Simulation summary

PdGeO4 in P2/m by r²SCAN, at 300 K with vibrations => vibrationally corrected r²SCAN volume at 300 K 10.05 Å³/atom
GeAsP(010) surface in Pbam by DFT (r2SCAN) => ionization potential (IP) 5.42 eV
Fe2RuTe6 in P-31m by DFT-PBEsol => theoretical minimum direct band gap 0.57 eV
Cs4BaSr3As4O12 in P1 by DFT (r2SCAN) => formation enthalpy -2.17 eV per atom